Calculated properties

| Compound | Space group | Case | Functional | Result |
|---|---|---|---|---|
| hexagonal HfAgGe (hafnium silver germanide) | P-6m2 | - | r2SCAN | (ρλ)_c 12.73 10⁻¹⁶ Ω m² |
| tetragonal Sr-Ta-Ir-Al compound SrTaIr2Al | I-4m2 | on the lattice of SrHfIr2Al | PBEsol | (ρλ)_c 19.34 10⁻¹⁶ Ω m² |
| tetragonal LaNiGe (lanthanum nickel germanide) | P4/nmm | on the lattice of LaRuGe | r2SCAN | (ρλ)_c 41.48 10⁻¹⁶ Ω m² |
| MgTiTa | P4/nmm | - | r2SCAN | (ρλ)_c 23.57 10⁻¹⁶ Ω m² |
| tetragonal La-Ru-Ir-Ga compound LaRuIrGa2 | I-4m2 | - | r2SCAN | (ρλ)_c 32.76 10⁻¹⁶ Ω m² |
| PtAlSi | P4/nmm | on the lattice of PtGaSi | r2SCAN | (ρλ)_c 16.67 10⁻¹⁶ Ω m² |
| tetragonal Zr-V-W compound ZrVW | P4/nmm | - | r2SCAN | (ρλ)_c 14.99 10⁻¹⁶ Ω m² |
| hexagonal Ba-Zn compound BaZn5 | P6/mmm | - | r2SCAN | (ρλ)_c 46.70 10⁻¹⁶ Ω m² |
| hexagonal Mg-Ag-Zn compound MgAg2Zn3 | P6/mmm | - | r2SCAN | (ρλ)_c 10.30 10⁻¹⁶ Ω m² |
| tetragonal Sc-Ru-Ga compound Sc3Ru2Ga | P4/mmm | - | r2SCAN | (ρλ)_c 17.98 10⁻¹⁶ Ω m² |
| trigonal Au-Zn-Ga compound Au2ZnGa2 | P-3m1 | - | r2SCAN | (ρλ)_c 12.52 10⁻¹⁶ Ω m² |
| NbTiB4 | P6/mmm | - | PBEsol | (ρλ)_c 8.806 10⁻¹⁶ Ω m² |
| Y3Cu2Ag | P4/mmm | - | r2SCAN | (ρλ)_c 14.51 10⁻¹⁶ Ω m² |
| hexagonal Nb-In compound Nb5In | P-62m | on the lattice of Zr5In | r2SCAN | (ρλ)_c 9.906 10⁻¹⁶ Ω m² |
| tetragonal Sr-Zn compound Sr2Zn | I4/mmm | - | PBEsol | (ρλ)_c 21.85 10⁻¹⁶ Ω m²; VRH Poisson's ratio 0.203; polycrystalline longitudinal sound velocity 3.271 km/s; S-wave velocity of the polycrystalline material 1.996 km/s; ΘD (elastic) 200.1 K |
| hexagonal Ba-Zn-Ga compound BaZnGa | P63/mmc | on the lattice of SrZnGa | PBEsol | (ρλ)_c 10.84 10⁻¹⁶ Ω m² |
| Y2ScZn3 | P4/mmm | - | r2SCAN | (ρλ)_c 15.59 10⁻¹⁶ Ω m² |
| tetragonal K-Sr-In compound K2SrIn | P4/mmm | - | PBEsol | (ρλ)_c 22.29 10⁻¹⁶ Ω m² |
| trigonal Zn-Au compound ZnAu | P-3m1 | 3 + 3 superlattice | PBEsol | (ρλ)_c 14.02 10⁻¹⁶ Ω m² |
| tetragonal Ru-Ni-Cu-Al compound RuNiCuAl2 | I4mm | - | r2SCAN | (ρλ)_c 14.30 10⁻¹⁶ Ω m² |
| bcc vanadium | - | -1.5% uniaxial strain along [111] | TASK | (ρλ)_c 3.595 10⁻¹⁶ Ω m² |
| CeMg2Si2-type Pd2BaAs2 | - | - | r2SCAN | (ρλ)_c 34.16 10⁻¹⁶ Ω m² |
| rhombohedral Zr2B (zirconium boride) | R3m | - | PBEsol | (ρλ)_c 38.07 10⁻¹⁶ Ω m² |
| Ta2Ti2CN | P3m1 | - | r2SCAN | (ρλ)_c 11.40 10⁻¹⁶ Ω m² |
| trigonal LuNi2P2 (lutetium nickel phosphide) | P-3m1 | - | r2SCAN | (ρλ)_c 14.04 10⁻¹⁶ Ω m² |
| tetragonal Y-Ag-Cd compound Y4AgCd | P4/mmm | on the lattice of Y4AgIn | r2SCAN | (ρλ)_c 29.35 10⁻¹⁶ Ω m² |
| tetragonal Ca-Ga-Al compound CaGa3Al | I4mm | - | r2SCAN | (ρλ)_c 58.22 10⁻¹⁶ Ω m² |
| hexagonal IrB (iridium monoboride) | P63/mmc | - | PBEsol | (ρλ)_c 13.52 10⁻¹⁶ Ω m² |
| Ba2SrInC | P4/mmm | on the lattice of Ba2SrInO | r2SCAN | (ρλ)_c 10.50 10⁻¹⁶ Ω m² |
| tetragonal Sc2Si (scandium silicide) | P4/nmm | - | PBEsol | (ρλ)_c 25.03 10⁻¹⁶ Ω m² |
| tetragonal Al-Pt compound Al2Pt | I4/mcm | on the lattice of Al2Cu | r2SCAN | (ρλ)_c 11.90 10⁻¹⁶ Ω m² |
| Pd4Mo | R-3m | on the lattice of Ta4Mo | r2SCAN | (ρλ)_c 24.59 10⁻¹⁶ Ω m² |